Simulation summary

Formula & System & Method & Remark & E$_{seg}$ at the most stable site, relative to a bulk NiAl interstitial site (negative = bound) [eV] \\
\hline
interstitial C at the Σ9 (221)[1-10] symmetric tilt grain boundary in CsCl-type NiAl & one solute atom per 0.74 nm² & RPBE & not checked against measurements & -0.98 \\